With r2SCAN meta-GGA, we obtain for Ga4BP5 (I-4) (cell parameters taken from Ga4BAs5) a computed direct gap Eg,dir of 1.808 eV. With HSE06 hybrid DFT, we obtain for Ga2AlPSb2 (P3m1) ((10-10) plane strained biaxially by +1%) a computed band gap Eg of 0.00 eV.